DFT results

When the initial uptake of tricarbonyl(trimethylenemethane)ruthenium after the inhibitor N,N-dimethylaniline (100 Pa; a full layer wherever it stays) on bare Ru(0001) versus amorphous SiO2 with 4.1 OH per nm² (precursor at 10 Pa) is calculated with transition-state theory on optB88-vdW//r²SCAN+rVV10 (no better than guessing on published processes) (remark: r2SCAN+rVV10 missed its lab check on sticking probabilities; first steps on ideal surfaces, not a film's selectivity; one patch of a glass that a learned potential made; the limits are for a further step that takes 1 s or no time; the reference surface relaxed to a lower form; the slab has a lower form; this approach missed its lab check on selectivity; uptake on Ru(0001) is rough), the lower limit of log10 of the uptake rate on Ru(0001) over that on SiO2 (250 °C) is -8.1, the lower limit of log10 of the uptake rate on Ru(0001) over that on SiO2 (350 °C) is -6.7, the upper limit of log10 of the uptake rate on Ru(0001) over that on SiO2 (250 °C) is -5.8 and the upper limit of log10 of the uptake rate on Ru(0001) over that on SiO2 (350 °C) is -2.8.